transition-state theory on optB88-vdW//r2SCAN+rVV10 run on amorphous TiO2 with 4.1 OH/nm², reaction HfCp(OMe)3 → Hf(C5H5)(OMe)2* + OMe* (HfCp(OMe)3 = (cyclopentadienyl)trimethoxohafnium), 1.46 nm² cell, gas at 10 Pa (remark: r2SCAN+rVV10 missed its lab check on sticking probabilities; one patch of a glass that a learned potential made; the product can fall back, so it assumes a further step that takes 1 s; the saddle may be that of another motion; with estimated vibrations) finished: log10 of the site-normalised net rate (s⁻¹) at 150 °C, parallel reactions not considered = -4.2, log10 of the site-normalised net rate (s⁻¹) at 250 °C, parallel reactions not considered = -3.4, log10 of the site-normalised net rate (s⁻¹) at 350 °C, parallel reactions not considered = -5.4, log10 of the site-normalised net rate (s⁻¹) at 450 °C, parallel reactions not considered = -7.3
r2SCAN ΔSCF on r2SCAN+rVV10 geometries run on pristine monoclinic HfO2(-111), C atom (bonded to 3 H and N, and to Hf of the surface) of intact adsorbed HfCp(NMe2)3, coverage 0.76 per nm² (remark: its lab check passed, but had no case like this) finished: C 1s BE (vs. E_vac of the adsorbate-free surface, one-point calibration to experiment) = 290.95 eV